With hybrid DFT (HSE06), we obtain for Mo<sub>3</sub>Se<sub>4</sub>TaTe<sub>4</sub> in Pm, #6 a density of states N(E) averaged over approximately E<sub>F</sub> ± 0.4 eV of 0.290 states/eV per atom. Calculations on Rh2Pt2Ni3Al7 in P4/mmm with HISS yield a density of states N(E) averaged over approximately E<sub>F</sub> ± 0.4 eV of 0.245 states/eV per atom. Calculations on Co<sub>4</sub>Ge<sub>4</sub>NbTi<sub>2</sub> in Immm, #71 with LAK yield a density of states N(E) averaged over approximately E<sub>F</sub> ± 0.4 eV of 0.628 states/eV per atom. With DFT (r2SCAN), we obtain for AuCu<sub>11</sub>In<sub>2</sub>Sc<sub>2</sub> in I4/mmm, #139 a density of states N(E) averaged over approximately E<sub>F</sub> ± 0.4 eV of 0.384 states/eV per atom. With DFT (LDA), we obtain for FeMn<sub>3</sub>Pt<sub>3</sub> in P1, #1 a density of states N(E) averaged over approximately E<sub>F</sub> ± 0.4 eV of 1.062 states/eV per atom and a largest on-site spin moment of 3.241 Bohr magnetons. With hybrid DFT (HSE06), we obtain for Ag<sub>2</sub>CuNTe<sub>4</sub> in I-42m, #121 a density of states N(E) averaged over approximately E<sub>F</sub> ± 0.4 eV of 0.525 states/eV per atom. With r2SCAN+D3(BJ), we obtain for ReTiS$_{4}$ in No. 164 a density of states N(E) averaged over approximately E<sub>F</sub> ± 0.4 eV of 0.547 states/eV per atom, a near-E<sub>F</sub> spin polarization of 14.41 % and a largest on-site spin moment of 0.501 Bohr magnetons. Calculations on Ag<sub>2</sub>Au<sub>9</sub>Pd in C2/m, #12 with optB86b-vdW yield a density of states N(E) averaged over approximately E<sub>F</sub> ± 0.4 eV of 0.309 states/eV per atom. With DFT (r2SCAN), we obtain for Cu<sub>5</sub>Pt<sub>7</sub> in P3m1, #156 (constrained to the Cu<sub>5</sub>Co<sub>7</sub> lattice) a density of states N(E) averaged over approximately E<sub>F</sub> ± 0.4 eV of 0.516 states/eV per atom. With vdW-DF-C09, we obtain for WNb3S7Te in Pm (-1.2% biaxial strain in the (001) plane) a density of states N(E) averaged over approximately E<sub>F</sub> ± 0.4 eV of 0.619 states/eV per atom. Calculations on AsBiGa<sub>2</sub>Sn<sub>4</sub> in Aem2, #39 ((001) in-plane biaxial strain of +3.6%, no out-of-plane cell relaxation) with hybrid DFT (HSE06) yield a density of states N(E) averaged over approximately E<sub>F</sub> ± 0.4 eV of 0.104 states/eV per atom, a strain energy E<sub>s</sub> of 23.70 meV per atom and an average in-plane normal stress (+ tensile, − compressive) of 3.060 GPa. With DFT (r2SCAN), we obtain for TaW4MoAs6 in P3m1 (+0.8% uniaxial strain along [0001]) a density of states N(E) averaged over approximately E<sub>F</sub> ± 0.4 eV of 0.975 states/eV per atom, a strain energy E<sub>s</sub> of 0.766 meV per atom and a longitudinal stress in uniaxial tension (+) or compression (−) of 1.590 GPa. Calculations on C<sub>6</sub>Nb<sub>2</sub>Si<sub>3</sub>W in P3m1, #156 (+6.75% [11-20]/[0001] shear strain) with DFT (PBEsol) (remark: doubtful: the average over energy may be far from the value at the Fermi level itself, and can even change the other way) yield a density of states N(E) averaged over approximately E<sub>F</sub> ± 0.4 eV of 0.365 states/eV per atom. With SOGGA11, we obtain for Al<sub>5</sub>Co<sub>2</sub>Ir<sub>2</sub>Ni in P1, #1 (P1-type ordering) a density of states N(E) averaged over approximately E<sub>F</sub> ± 0.4 eV of 0.427 states/eV per atom. Calculations on monoclinic O<sub>49</sub>W<sub>18</sub> ((001) in-plane biaxial strain of +0.75%) with DFT (r2SCAN) yield a density of states N(E) averaged over approximately E<sub>F</sub> ± 0.4 eV of 0.190 states/eV per atom and an average in-plane normal stress (+ tensile, − compressive) of 3.674 GPa. Calculations on Cd<sub>5</sub>HgO<sub>6</sub> in C2/m, #12 with DFT (r2SCAN) yield a density of states N(E) averaged over approximately E<sub>F</sub> ± 0.4 eV of 0.248 states/eV per atom. Calculations on Hf<sub>2</sub>S<sub>3</sub>Te in C2/m, #12 (-1% [010] uniaxial strain) with rev-vdW-DF2 yield a density of states N(E) averaged over approximately E<sub>F</sub> ± 0.4 eV of 0.181 states/eV per atom, a strain energy E<sub>s</sub> of 0.891 meV per atom and a longitudinal stress in uniaxial tension (+) or compression (−) of -0.893 GPa. Calculations on HfTe<sub>8</sub>TiZr<sub>2</sub> in P2/m, #10 with r2SCAN+D3(BJ) yield a density of states N(E) averaged over approximately E<sub>F</sub> ± 0.4 eV of 0.325 states/eV per atom. Calculations on Al<sub>2</sub>Mn in P4/mmm, #123 (parallel magnetic moments) with DFT (PBEsol) yield a density of states N(E) averaged over approximately E<sub>F</sub> ± 0.4 eV of 0.660 states/eV per atom and a near-E<sub>F</sub> spin polarization of 4.90 %. Calculations on Ag<sub>2</sub>Fe in Pnma, #62 (constrained to the FePd<sub>2</sub> lattice) with DFT (PBEsol) yield a density of states N(E) averaged over approximately E<sub>F</sub> ± 0.4 eV of 0.650 states/eV per atom, a near-E<sub>F</sub> spin polarization of -51.55 % and a largest on-site spin moment of 2.583 Bohr magnetons. With r2SCAN+rVV10, we obtain for CGaHfZr in P3m1, #156 a density of states N(E) averaged over approximately E<sub>F</sub> ± 0.4 eV of 0.321 states/eV per atom. Calculations on V2WN3 in P3 (-1% biaxial strain in the (0001) plane) with DFT (r2SCAN) yield a density of states N(E) averaged over approximately E<sub>F</sub> ± 0.4 eV of 0.566 states/eV per atom, a strain energy E<sub>s</sub> of 4.337 meV per atom and an average in-plane normal stress (+ tensile, − compressive) of -6.987 GPa. Calculations on MnFePtNi9 in P4mm (-3.6% biaxial strain in the (001) plane) with DFT (PBEsol) yield a density of states N(E) averaged over approximately E<sub>F</sub> ± 0.4 eV of 1.213 states/eV per atom, a near-E<sub>F</sub> spin polarization of -25.50 %, a largest on-site spin moment of 3.095 Bohr magnetons, a strain energy E<sub>s</sub> of 29.13 meV per atom and an average in-plane normal stress (+ tensile, − compressive) of -12.86 GPa. With GFN1-xTB (tight binding), we obtain for GaNb<sub>4</sub>S<sub>8</sub> in F-43m, #216 (at p = 4 GPa) a density of states N(E) averaged over approximately E<sub>F</sub> ± 0.4 eV of 0.845 states/eV per atom.